Within SCAN, an In(Si) center (site 3 of 8) in GeSi₄Sn (space group Cm, monoclinic) (site fraction 1/24) (remark: doubtful) is found to have an electronic density of states near the Fermi level (within about 0.4 eV) of 0.100 states/eV per atom.

AgAl₅Ta₂ (space group P4/mmm, tetragonal) was studied in r²SCAN, where its a-axis lattice constant equals 3.891 angstrom and its cell parameter along the c axis equals 8.584 angstrom.